According to r²SCAN, Mo2PuKO8 (space group P-3m1, trigonal) has a density of states effective mass for electrons of 7.6 m_0, an effective density of states at the conduction band edge at 300 K of 5.3e+20 cm^-3, an energy separation to the next conduction band of the same spin of 0.00 eV, an energy separation to the opposite-spin conduction band minimum of 0.41 eV, a density of states effective mass of holes of 27 m_0 and an effective density of states for holes at T = 300 K of 3.5e+21 cm^-3.